Computed values

[r2SCAN with a full core hole] amorphous InGaZnO4, O atom (neighbours Zn at 1.94 Å (which has 4 O), Zn at 1.95 Å (4 O), In at 2.11 Å (5 O), Zn at 2.33 Å (5 O)), defect-free, quenched sample 1, 1 eV broadening, energy scale calibrated to ZnO's measured peak (remark: not checked against measurements; a learned potential made the glass): σ_peak (O K-edge absorption, 1st of 2 peaks) = 1.11 Mb, peak absorption cross section at the oxygen K edge (2nd peak out of 2) = 0.46 Mb